With rev-vdW-DF2, we obtain for hexagonal Re3MoTe8 (space group P-6m2) a density of states within about 0.4 eV of the Fermi level of 0.689 states/eV per atom.

With PBEsol, we obtain for NdMo6Te8 (space group R-3) (on the lattice of NdMo6Se8) a density of states within about 0.4 eV of the Fermi level of 0.565 states/eV per atom, a spin polarisation near the Fermi level of 52.97 % and a largest spin moment on one atom of 2.991 μB.

Calculations on Hf3AlC2 MAX phase with WC yield a density of states within about 0.4 eV of the Fermi level of 0.253 states/eV per atom.

With LDA, we obtain for orthorhombic Ti3Cu2Al (space group Pmmn) (+0.8% uniaxial strain parallel to [010]) a density of states within about 0.4 eV of the Fermi level of 0.636 states/eV per atom, an energy relative to the unstrained cell of 0.179 meV/atom and a uniaxial stress, positive in tension of 0.703 GPa.